Simulation summary

## O⁻ production by DEA to gas-phase V(O)H2 with VH2 as the neutral fragment
r2SCAN-D4//ωB97X-D3(BJ) results
remark: not checked against measurements
Eth (thermochemical, 0 K): 5.15 eV

## glassy InGaZnO4, O atom (neighbours Ga at 1.89 Å (which has 4 O), Zn at 1.95 Å (4 O), In at 2.30 Å (6 O), In at 2.50 Å (5 O); 3.98 Å from the defect) at an O vacancy (charge +2; the missing O was bonded to 3 In and 1 Zn; nearest metals In at 2.1 Å, Zn at 2.2 Å, In at 2.4 Å, In at 2.9 Å and Ga at 3.0 Å), 1 eV broadening, energy scale calibrated to ZnO's measured peak
LAK with a full core hole on r2SCAN geometries results
remark: not checked against measurements; a learned potential made the glass
σ_peak (O K-edge absorption, 1st of 3 peaks): 0.94 Mb
O K-edge absorption cross section at the 2nd of 3 peaks: 0.73 Mb
maximum cross-section of the 3rd of 3 peaks in the O K-edge absorption spectrum: 0.64 Mb

## amorphous SiO2 with 4.1 OH per nm², reaction Mo(cht)(CO)3 → Mo(cht)(CO)2* + CO (Mo(cht)(CO)3 = tricarbonyl(cycloheptatriene)molybdenum), 1.45 nm² cell
optB88-vdW//r2SCAN+rVV10 results
remark: not checked against measurements; one patch of a glass that a learned potential made; the slab has a lower form
energy of the adsorbed products relative to the separated reactants: 0.31 eV
overall reaction energy, separated reactants to separated products: 0.49 eV
desorption energy E_des of the gas-phase product: 0.18 eV

## the aqueous cleavage of the Ge-Si bond of Ge(OSiH3)3-SiH3 (a cluster model of SiGe under its native oxide) by F⁻, 3 further explicit waters, etchant at 1 mol/L, associative path
ωB97M-V/C-PCM//B3LYP-D4 results
remark: this method missed its lab check
Gibbs free energy of the reactant complex relative to the separated reactants at 25 °C: 33.4 kJ/mol
ΔGIM relative to the sum of the isolated reactants (adduct intermediate, T = 25 °C): 9.6 kJ/mol
Gibbs energy of the second transition state relative to the separated reactants (Ge-O forms, Ge-Si breaks and H transfer, 25 °C): 150.0 kJ/mol
ΔGPC relative to isolated reactants (T = 25 °C): -19.8 kJ/mol

## monoclinic Rh2Ga9 in P21/c, r2SCAN structure, axes b < a < c
LAK + Boltzmann transport with a constant mean free path results
remark: the same calculation in r2SCAN missed its lab check
low-field ordinary Hall constant at 295 K, averaged over field directions (positive if hole-like): 1.96 ×10⁻¹⁰ m³/C

## gas-phase reaction Si(CH3)3(N(CH3)2) + SiH3NHSiH3 → Si(CH3)3(N(SiH3)2) + HN(CH3)2, second reactant: a molecular model of an imide bridge; surface modeled: silicon nitride
r2SCAN-D4//ωB97X-D3(BJ) results
remark: not checked against measurements
enthalpy of reaction at 298 K: -19.2 kJ/mol

## monoclinic InAl7N8 in Cm, C at the Al position (C_Al), an ordered alloy, on the 4b site with 4 N neighbours at a mean 1.89 Å
G0W0@r2SCAN + r2SCAN relaxation energies results
remark: the host's gap may be too narrow; not converged with the cell's size; not checked against measurements
(1+/0) charge transition level above the VBM: 3.63 eV
(0/1-) charge transition level above the VBM: 4.10 eV

## surface reaction cyclo[CH2CH2CHCHCH](ads) → CpH(ads) + H(ads) on Mo3Si(110) with Si termination
rev-vdW-DF2 results
carbon-hydrogen distance in the activated complex (bond being broken): 1.58 Å
imaginary frequency of the transition state (magnitude, rigid slab): 661 cm-1
net Bader charge on the adsorbate in the activated complex: -1.52 e
ZPE difference between transition state and initial state: -0.20 eV